First-principles data

Task: estimate the BEEF-vdW result for TiRu4Al3 [P4/mmm] (remark: doubtful: it includes the strain energy of another functional's geometry).
Answer: ΔE relative to the I4/mmm configuration 4.638 meV per atom

Q: What does r²SCAN give for Fe5CoRh2 [P42/mmc] (remark: doubtful: it includes the strain energy of another functional's geometry)?
A: The ΔE relative to the I4/mmm configuration is -10.38 meV per atom.